Simulation summary

ordered In0.75Al0.25As in P-43m, C_i, ordered phase of the alloy
functional: G0W0 from r2SCAN + r2SCAN+rVV10 relaxation energies
remark: a charge may not be stable; a lower state may be missing; spin-orbit coupling matters here, and is left out; not converged with the cell's size; not checked against measurements
(2+/+) defect level above the top of the valence band: 0.31 eV

dissociation of adsorbed CHCHCH into adsorbed CHCHC and H on the N/Ti-terminated TiN(100) surface
functional: optB88-vdW//rev-vdW-DF2
remark: the same calculation in rev-vdW-DF2 missed its lab check
activation energy from the adsorbed reactant: 1.38 eV

the reaction Mo(NH)F4* → Mo(NH)F3* + F* on Mo/N-terminated β-Mo2N(001)
functional: harmonic transition-state theory on optB88-vdW//rev-vdW-DF2
remark: the same calculation in rev-vdW-DF2 missed its lab check on barriers
200 °C forward rate constant, log10(k/s⁻¹): 7.1
300 °C forward rate constant, log10(k/s⁻¹): 8.2
400 °C forward rate constant, log10(k/s⁻¹): 9.0
log10 of the reverse rate constant in s⁻¹ at 300 °C, per site at unit coverages: 4.0

a-InGaZnO (In:Ga:Zn = 3:2:1), Ga atom (with a share of the trapped electrons; neighbours O at 1.89, 1.91 and 1.94 Å; nearest metal Zn at 2.70 Å; 1.74 Å from the defect) at an O vacancy (charge 0; the missing O was bonded to 2 In, 1 Ga and 1 Zn; nearest metals Zn at 1.7 Å, Ga at 1.7 Å, In at 2.6 Å, In at 3.0 Å and In at 3.7 Å)
functional: LAK ΔSCF on r2SCAN geometries
remark: not checked against measurements; a learned potential made the glass
Ga 2p chemical shift in binding energy, referenced to the average of all Ga sites in the defect-free film: -0.73 eV

hexagonal gallium mononitride, Ga_i, charge +2, spin 1/2, about C3v symmetry, nucleus: N with 5 Ga at 1.95 to 2.23 Å, 1.95 Å from the atom with the most spin, mean of 3 alike
functional: DD-PBE0 on HSE06 geometries
isotropic part of the nitrogen-14 hyperfine tensor: 33.6 MHz
¹⁴N anisotropic hyperfine constant b (A∥ = a + 2b): 3.34 MHz
¹⁴N nuclear quadrupole coupling constant: 0.71 MHz
atomic spin population (Voronoi partitioning): 0.070 electrons

H-terminated Si(001)-(2×1) except at the reaction site, reaction Ge2H6(g) → Ge2H5* + H* (dissociative adsorption) at neighbouring atoms of two dimers in one row (bare Si and bare Si), periodic surface cell, 2.36 nm²
functional: RPBE//r2SCAN+rVV10
remark: r2SCAN+rVV10 missed its lab check on barriers; the saddle may be that of another motion
energy barrier measured from the adsorbed state: -0.31 eV
saddle-point energy relative to the separated reactants: 0.02 eV
reverse reaction barrier: 2.18 eV
overall energy barrier (largest rise from any state to a later one): 0.33 eV

a-InGaZnO (In:Ga:Zn = 3:1:2), O atom (bonded to 3 In and 1 Zn at 2.06 to 2.17 Å), quenched, defect-free, sample ID 6
functional: LAK on r2SCAN geometries
remark: such values missed their lab check; a learned potential made the glass
NQCC C_Q for ¹⁷O: -1.07 MHz

non-crystalline Ga-Zn oxide of metal composition Ga:Zn = 5:1, O atom (bonded to 3 Ga; 3.80 Å from the defect) at an O vacancy holding one H (charge -1; as H on metal; the missing O was bonded to 2 Ga and 2 Zn; nearest metals Ga at 1.4 Å, Ga at 1.7 Å, Ga at 2.1 Å, Ga at 3.0 Å and Ga at 3.6 Å)
functional: r²SCAN
remark: not checked against measurements; a learned potential made the glass; metals trap two of the electrons, and in HSE06 such forms are almost never as stable as charge +1; without the cell's charged background, about 0.2 eV higher per unit of positive charge; with the core hole its sign may differ
initial-state O 1s core-level binding energy shift relative to the O average in the defect-free film: -0.21 eV
O 1s binding energy shift without final-state effects, relative to the same atom in the absence of the defect: 0.27 eV

the intermediate in the aqueous cleavage of the Si-O bond of Si(OH)3-OSiH3 (a cluster model of SiO2) by NH2O⁻, 3 further explicit waters, etchant at 1 mol/L, associative path; at this point: adduct
functional: B3LYP-D4/C-PCM
interatomic distance r(Si-O) for the bond to the departing group: 1.742 Å

amorphous In-Ga-Zn oxide (In:Ga:Zn = 1:3:6), O atom (neighbours Zn at 1.86 Å (which has 3 O), Ga at 1.89 Å (4 O), Zn at 1.95 Å (3 O), Zn at 2.17 Å (3 O); 2.7 Å from the defect) at an O vacancy (charge 0; the missing O was bonded to 1 Ga and 2 Zn; nearest metals Zn at 1.6 Å, Ga at 1.6 Å, Zn at 2.2 Å, Zn at 2.6 Å and Ga at 3.3 Å)
functional: r2SCAN with half a core hole
remark: such values missed their lab check; a learned potential made the glass
E_onset(with defect) − E_onset(without defect) for the same atom's O K-edge absorption: -0.38 eV
O K-edge NEXAFS centroid shift referenced to the same atom without the defect: -0.07 eV

ligand-exchange pathway from Rh(CH2CHCH2)3 + AlCl3 to Rh(CH2CHCH2)2Cl + Al(CH2CHCH2)Cl2 in the gas phase
functional: r2SCAN-D4//ωB97X-D3(BJ)
remark: not checked against measurements
reaction enthalpy ΔH_r (298 K): 89.8 kJ mol⁻¹

a-InGaZnO (In:Ga:Zn = 4:2:3), H atom (of a hydroxyl; nearest O at 0.971 and 2.55 Å; its O has In at 2.22 Å (which has 6 O), In at 2.29 Å (6 O), In at 2.36 Å (7 O)) at interstitial H (charge +1; as a hydroxyl; nearest metals In at 2.7 Å, Ga at 2.7 Å, In at 2.8 Å, In at 2.8 Å and Ga at 3.2 Å)
functional: r²SCAN
remark: such values missed their lab check, which had only other elements; a learned potential made the glass
²H quadrupole coupling C_Q (eQV_zz/h): 0.287 MHz
EFG asymmetry parameter η: 0.03

the gas-phase protolysis CoCp(CO)2 + CH3OH → Co(CH3O)(CO)2 + CpH
functional: transition-state theory with Eckart tunneling on PBE0-D3(BJ)//ωB97X-D3(BJ)
remark: the same calculation in ωB97M-V missed its lab check on rates; needs a change of spin, so may be far slower
log10 of the HPL rate coefficient (cm³ molecule⁻¹ s⁻¹) on the triplet PES at 100 °C: -28.3
log10 of the HPL rate coefficient (cm³ molecule⁻¹ s⁻¹) on the triplet PES at 200 °C: -25.1
log10 of the HPL rate coefficient (cm³ molecule⁻¹ s⁻¹) on the triplet PES at 300 °C: -23.0
log10 of the HPL rate coefficient (cm³ molecule⁻¹ s⁻¹) on the triplet PES at 400 °C: -21.5

GeFCl2⁻ + H dissociation channel of electron attachment to an isolated GeHFCl2 molecule
functional: PBE0-D3(BJ)//ωB97X-D3(BJ)
remark: not checked against measurements
thermodynamic threshold (T = 0 K): -0.47 eV

near-interface oxygen vacancy in a-HfO2/a-InGaZnO4, mixed Hf/Zn coordination (2 Hf, 1 Zn), 0.7 Å inside a-HfO2 from interface 2
functional: TASK
remark: one site in one model; one charge is only metastable; a lower structure may be missing; the same calculation in HSE06 missed its lab check
+2/0 CTL referenced to the VBM of amorphous InGaZnO4: 3.00 eV

columbium in Im-3m, substrate-free layer, 1.83 nm thick, parallel to the (100) plane, 11 monolayers
functional: r²SCAN
geometry-optimised interlayer separation (layers 1 and 2 from the top): 1.442 Å
geometry-optimised interlayer separation (layers 2 and 3 from the top): 1.655 Å
geometry-optimised interlayer separation (layers 3 and 4 from the top): 1.716 Å